crystal; space group; case; theory; average volume per atom [A^3/atom]
AuCuPt2Ba4; No. 160; superlattice period 1 + 1; PBEsol; 36.7
Ga7MgCa2; No. 115; -; PET-OMat-S (machine-learned potential); 21.1
LiCu2Pd2In; P-4m2; 2 + 2 superlattice; r²SCAN; 15.6
Cu3KRb2AsP; No. 160; -; r²SCAN; 26.0